First-principles data

Task: estimate the DFT-r2SCAN result for tetragonal Sr$_3$Ca$_4$Zn (P4/mmm).
Answer: a-axis length 3.936 Å, c-axis lattice parameter 21.98 Å, crystal density 2.383 g/cm3, mean distance to the closest neighbouring atom 3.686 Å and minimum atomic pair distance r$_{min}$ 3.268 Å